{"formula": "Ni3In2Sn", "sg": "P6/mmm", "xc": "r2SCAN meta-GGA", "volume per atom [A^3/atom]": 17.0}
{"formula": "tetragonal chromium dioxide (CrO2)", "sg": "#87", "xc": "r²SCAN+rVV10", "spin polarization P of the electric current (P < 0 for minority spin) [%]": 100, "rms Fermi velocity [10⁵ m/s]": 1.46, "min. plasma freq. over all directions [eV]": 1.08, "bulk resistivity times mean free path, ρ0λ [10⁻¹⁶ Ω m²]": 48.6, "ρλ along the best axis [10⁻¹⁶ Ω m²]": 32.3, "resistivity–mean free path product along the least favorable axis [10⁻¹⁶ Ω m²]": 64.9}
{"formula": "cubic ThAu2Sn", "sg": "#225", "case": "(210)-oriented surface", "xc": "r2SCAN meta-GGA", "surface energy per unit area [J/m2]": 0.98}
{"formula": "rhombohedral yttrium oxyfluoride", "sg": "#166", "xc": "r2SCAN meta-GGA", "crystallographic density Dx [g/cm^3]": 5.23, "formation energy with respect to competing phases [meV/atom]": -28, "cohesive energy Ec [eV per atom]": 6.82, "expt.": "density 5.23 g/cm³ (rhombohedral, powder, X-ray density, X-ray diffraction)"}
{"formula": "trigonal KGa3SnP4", "sg": "#156", "case": "(11-20)-oriented surface", "xc": "r²SCAN+rVV10", "work function φ [eV]": 4.24}
{"formula": "tetragonal HgBe4Te5", "sg": "#119", "xc": "r²SCAN+rVV10", "net spin moment [μ_B/atom]": 0.00}
{"formula": "hexagonal Zr5Si3B", "sg": "#193", "xc": "r2SCAN meta-GGA", "theoretical VBM–CBM gap [eV]": 0.00}
{"formula": "trigonal Ba6Pt2Si", "sg": "#164", "xc": "r²SCAN+rVV10", "elastic shear modulus [GPa]": 5, "modulus of elasticity [GPa]": 14}
{"formula": "orthorhombic GaAl2P3", "sg": "#38", "xc": "r2SCAN meta-GGA", "formation energy from the elements [eV per atom]": -0.55}
{"formula": "monoclinic In5Sn2Bi5", "sg": "#12", "xc": "r²SCAN+rVV10", "volume per atom [A^3/atom]": 28.8}
{"formula": "tetragonal LiBaMgGaS4", "sg": "#82", "xc": "r2SCAN meta-GGA", "largest squared coupling factor of the longitudinal thickness mode [%]": 1.8, "piezoelectric charge coefficient d33 along the direction of its maximum [pC/N]": 6.6, "maximum longitudinal piezoelectric stress coefficient [C m⁻²]": 0.34, "max. clamped-film piezoelectric constant e31,f [C m⁻²]": 0.50, "maximum longitudinal piezoelectric voltage coefficient [mV m/N]": 76.6, "maximum energy harvesting figure of merit e31,f²/ε [GPa]": 2.9}
{"formula": "orthorhombic NbW5B3", "sg": "#46", "case": "(310)-oriented surface", "xc": "r²SCAN+rVV10", "surface energy per unit area [J/m2]": 3.81}
{"formula": "Bi4As4O11S", "sg": "P-1", "case": "(010) surface", "xc": "r²SCAN+D4", "surface energy per unit area [J/m2]": 0.29}
{"formula": "monoclinic Pd3SnO8", "sg": "#3", "xc": "r2SCAN meta-GGA", "volume per atom [A^3/atom]": 10.8}
{"formula": "tetragonal Sc4NbP5", "sg": "#139", "xc": "r2SCAN meta-GGA", "volume per atom [A^3/atom]": 18.1}
{"formula": "monoclinic Li6Pd5As", "sg": "#10", "xc": "r2SCAN meta-GGA", "crystallographic density Dx [g/cm^3]": 6.54, "formation energy with respect to competing phases [meV/atom]": 33, "cohesive energy Ec [eV per atom]": 3.23, "DOS(EF) [per eV per atom]": 0.15}
{"formula": "triclinic CuMg4O5", "sg": "#2", "xc": "r²SCAN+U+rVV10", "net spin moment [μ_B/atom]": 0.00}
{"formula": "monoclinic Y9Sn4Se10", "sg": "#8", "xc": "r2SCAN meta-GGA", "volume per atom [A^3/atom]": 26.5}
{"formula": "tetragonal HfTi2O6", "sg": "#136", "xc": "HSE06 hybrid DFT", "theoretical VBM–CBM gap [eV]": 3.73}
{"formula": "cubic ordered Hg0.5Cd0.5Te", "sg": "#216", "xc": "r²SCAN+rVV10", "formation energy from the elements [eV per atom]": -0.34}
{"formula": "trigonal Bi6ZrTe5", "sg": "#164", "xc": "r²SCAN, intrinsic part, bands filled at 300 K", "r²SCAN intrinsic SHC for a spin current polarized along its flow direction [ħ/e S/cm]": 133, "intrinsic spin Hall conductivity calculated with r²SCAN [ħ/e S/cm]": 226}
{"formula": "tetragonal Ba2HgO4", "sg": "#139", "case": "(110)-oriented surface", "xc": "r2SCAN meta-GGA", "IP [eV]": 5.69}
{"formula": "rhombohedral NdOs3IrSb12", "sg": "#148", "case": "(10-11)-oriented surface", "xc": "r2SCAN meta-GGA", "remark": "may be polar", "surface energy per unit area [J/m2]": 1.15}
{"formula": "orthorhombic NdCrB4", "sg": "#55", "case": "(010)-oriented surface", "xc": "r2SCAN meta-GGA", "surface energy per unit area [J/m2]": 2.53}
{"formula": "tetragonal CuZn2Au3Si2Te8", "sg": "#81", "case": "temperature: 600, bands: hse06, carriers: holes, doping: 19", "xc": "AMSET without the carriers' screening of phonons (r²SCAN's bands fitted to HSE06's, with spin-orbit coupling)", "μp at 600 K from AMSET [cm² V⁻¹ s⁻¹]": 57, "AMSET hole mobility along the second-best axis at 600 K [cm² V⁻¹ s⁻¹]": 55, "ratio of POP to total scattering rate for holes in the pristine crystal at T = 600 K [%]": 95, "Fröhlich scattering rate for holes in the pristine material at 600 K [per ps]": 57.8, "hole drift mobility μ computed using AMSET at a carrier density of 10¹⁹ cm⁻³ and 600 K [cm² V⁻¹ s⁻¹]": 49, "σ (p = 10¹⁹ cm⁻³, 600 K, AMSET) [S/cm]": 78}
{"formula": "trigonal MgZn2N2", "sg": "#164", "xc": "HSE06 hybrid DFT", "theoretical minimum direct band gap [eV]": 1.45}
{"formula": "monoclinic calcium orthovanadate (Ca3V2O8)", "sg": "#12", "xc": "HSE06 hybrid DFT", "net spin moment [μ_B/atom]": 0.00}
{"formula": "CaBe3O4", "sg": "P-62c", "case": "(10-10) surface", "xc": "r2SCAN meta-GGA", "remark": "perhaps lowered by a distortion", "surface energy per unit area [J/m2]": 1.13}
{"formula": "cubic YDS (Y2Si2O7)", "sg": "#227", "xc": "r2SCAN meta-GGA", "electronic dielectric permittivity εel (r2SCAN meta-GGA)": 3.78}
{"formula": "V2WO6", "sg": "Pbcn", "xc": "r²SCAN+U with independent particles and r²SCAN+U's gap", "IPA optical dielectric constant": 8.20, "α(589 nm) [per μm]": 13.84, "maximum theoretical power conversion efficiency (PCE) of a solar absorber layer 30 nm thick [%]": 1.1}
{"formula": "trigonal Zr9O2N4", "sg": "#165", "xc": "r2SCAN meta-GGA", "volume per atom [A^3/atom]": 14.4}
{"formula": "CaY2S3", "sg": "C2/m", "xc": "r2SCAN meta-GGA", "formation energy from the elements [eV per atom]": -2.32}